Computed values

When SnPdAg$_2$ in Pmmn, #59 is calculated with PET-OMAD-S (machine-learned potential) (remark: without LO-TO splitting), the highest zone-center phonon frequency is 180 cm⁻¹.

We ran PET-OMAD-S+D3(BJ) (machine-learned potential) on MoSeTe in Pm (remark: without LO-TO splitting) and found that its highest zone-center phonon frequency is 325 cm⁻¹.

When Al$_5$In$_2$ in C2/m, #12 is calculated with RPBE (remark: without LO-TO splitting), the highest zone-center phonon frequency is 353 cm⁻¹.

We ran PBEsol on In2AlAs2Sb in P3m1 (remark: without LO-TO splitting) and found that its highest zone-center phonon frequency is 344 cm⁻¹.

When BiInAuNi$_2$ in P3m1, #156 is calculated with PBEsol (remark: without LO-TO splitting), the highest zone-center phonon frequency is 196 cm⁻¹.

When InGa3AlP5 in R3m is calculated with PBEsol (remark: without LO-TO splitting), the highest zone-center phonon frequency is 444 cm⁻¹.

When SrEuAsI in R3m, #160 is calculated with PET-OMat-S (machine-learned potential) (remark: without LO-TO splitting), the highest zone-center phonon frequency is 149 cm⁻¹.

We ran PET-OMat-S+D3(BJ) (machine-learned potential) on SnGeSb$_4$Se$_8$ in Cm, #8 (remark: without LO-TO splitting) and found that its highest zone-center phonon frequency is 210 cm⁻¹.

We ran SevenNet-l3i5 (machine-learned potential) on BeGeAs$_2$ in R3m, #160 (remark: without LO-TO splitting) and found that its highest zone-center phonon frequency is 517 cm⁻¹.

We ran MACE-MPA-0 (machine-learned potential) on NbTa$_2$Ge$_3$Si$_3$ in C2, #5 (remark: without LO-TO splitting) and found that its highest zone-center phonon frequency is 330 cm⁻¹.

We ran PBEsol on Zn$_5$Se$_3$Te$_2$ in Imm2, #44 (remark: without LO-TO splitting) and found that its highest zone-center phonon frequency is 228 cm⁻¹.

We ran SevenNet-0 (machine-learned potential) on NiCoFe$_2$ in Pmmm, #47 (remark: without LO-TO splitting) and found that its highest zone-center phonon frequency is 265 cm⁻¹.

We ran SevenNet-l3i5 (machine-learned potential) on Co$_2$MnWP$_2$ in Pmn2$_1$, #31 (remark: without LO-TO splitting) and found that its highest zone-center phonon frequency is 422 cm⁻¹.

When In2BiTe3 in P-3m1 is calculated with MACE-MPA-0 (machine-learned potential) (remark: without LO-TO splitting), the highest zone-center phonon frequency is 101 cm⁻¹.

We ran PET-MAD-S 1.6 (machine-learned potential) on TiZr$_3$N$_2$ in Amm2, #38 (remark: without LO-TO splitting) and found that its highest zone-center phonon frequency is 543 cm⁻¹.

We ran PET-OMat-S (machine-learned potential) on MoTi$_5$N$_6$ in C2/m, #12 (remark: without LO-TO splitting) and found that its highest zone-center phonon frequency is 576 cm⁻¹.

We ran SevenNet-0 (machine-learned potential) on NbTiZrN$_3$ in Imm2, #44 (remark: without LO-TO splitting) and found that its highest zone-center phonon frequency is 462 cm⁻¹.

We ran PET-OMat-S (machine-learned potential) on CrW$_2$NbP$_2$ in P4mm, #99 (remark: without LO-TO splitting) and found that its highest zone-center phonon frequency is 350 cm⁻¹.

We ran PBEsol on Al4P3As in Cm (remark: without LO-TO splitting) and found that its highest zone-center phonon frequency is 430 cm⁻¹.

We ran PW91 on Al$_2$CuAg in Imm2, #44 (remark: without LO-TO splitting) and found that its highest zone-center phonon frequency is 325 cm⁻¹.

When ZrHf$_2$S$_4$Se$_2$ in C2/m, #12 is calculated with PBE+D3(BJ) (remark: without LO-TO splitting), the highest zone-center phonon frequency is 317 cm⁻¹.

When Sn$_2$CGe in R3m, #160 is calculated with PET-OMat-S (machine-learned potential) (remark: without LO-TO splitting), the highest zone-center phonon frequency is 496 cm⁻¹.

When Zr$_2$S$_2$SeTe in Pm, #6 is calculated with PBE+D3(BJ) (remark: without LO-TO splitting), the highest zone-center phonon frequency is 305 cm⁻¹.

We ran MACE-MPA-0+D3(BJ) (machine-learned potential) on TiSiO$_4$ in Cmmm, #65 (remark: without LO-TO splitting) and found that its highest zone-center phonon frequency is 853 cm⁻¹.